Calculated properties

crystal, space group, case, theory, strain-induced change in total energy [meV/atom], uniaxial stress (tension positive) [GPa]
HgMgSeTe, R3m, -3% [1-100] uniaxial strain, DFT (PBEsol), 3.463, -1.154